Q: What does vdW-DF2 give for an Ir-for-Rh substitution (Ir_Rh) (9-fold site) in ZrRhSn (P-62c) (1/12 substitution) (remark: doubtful: it includes the strain energy of another functional's geometry)?
A: The substitution energy is 0.10 eV.

Task: estimate the OFR2 result for In6CPN (P-1).
Answer: density of states within about 0.4 eV of the Fermi level 0.240 states/eV per atom

Q: What does LDA give for the (10-10) surface of MgZrAl (P-62m) (20.4 Å film) (remark: doubtful: it includes the strain energy of another functional's geometry)?
A: The surface energy is 1.67 J/m2.

Task: estimate the GGA-PBEsol result for a neutral Co-on-Ir antisite defect (Co_Ir) (site 2 of 3) in WIr2Co (Amm2) (32-atom host supercell).
Answer: density of states within about 0.4 eV of the Fermi level 0.691 states/eV per atom, spin polarisation near the Fermi level 0.95 %, net spin moment of the cell 4.21 μB and largest spin moment on one atom 0.540 μB

Q: What does HISS give for a (110) slab of MgZrZn2 (approx. thickness 9 Å, In instead of the outermost Mg)?
A: The density of states within about 0.2 eV of the Fermi level is 0.425 states/eV per atom.

Task: estimate the GGA-PBEsol result for the (100) surface of BaFeSi3 (I4mm) (12.7 Å thick film) (remark: doubtful).
Answer: net magnetic moment 0.11 μB/atom

Q: What does SevenNet-l3i5 (machine-learned potential) give for Ga2GeBi (I-42d) (remark: without LO-TO splitting)?
A: The highest zone-center phonon frequency is 228 cm-1.

Q: What does mBEEF give for a neutral F vacancy defect (Vac_F) (site 3 of 3) in PdAg2F5 (P-1) (32-atom host supercell)?
A: The computed gap between filled and empty levels is 0.697 eV.